r2SCAN+rVV10 run on ZnGaTeI in No. 164 finished: volume = 31 Å³ per atom
DFT-PBE run on O3-NaTiO2 in R-3m finished: volume = 11 Å³ per atom
DFT-PBE run on intermetallic Cs2BaAu3Sn2 in No. 166, spin polarisation off finished: volume = 39 Å³ per atom
DFT (r2SCAN) run on intermetallic Mg2Rh in No. 139 finished: volume = 17 Å³ per atom